Simulation summary

NiIrTe$_{4}$ (P2/m) by r²SCAN+rVV10 => average volume of nickel atoms by Bader partitioning 12.9 Å3, average volume of iridium atoms by Bader partitioning 20.0 Å3, average volume of tellurium atoms by Bader partitioning 27.3 Å3
Cs$_{4}$YF$_{7}$ (C2/m) by r2SCAN meta-GGA => average volume of cesium atoms by Bader partitioning 36.2 Å3, average volume of yttrium atoms by Bader partitioning 12.3 Å3, average volume of fluorine atoms by Bader partitioning 18.3 Å3